Calculated properties

Task: estimate the DFT (r2SCAN) result for cubic NbO (Pm-3m, cubic) (element: Li).
Answer: mean binding energy of Li in the voids 0.17 eV, mean voltage on filling with Li 0.17 V, swelling on filling with Li 5.2 % and energy above rivals once filled with Li 198 meV per atom

Task: estimate the DFT (r2SCAN) result for the (10-1) surface of Mg3MoN4 (P2/c).
Answer: surface energy 1.0 J/m2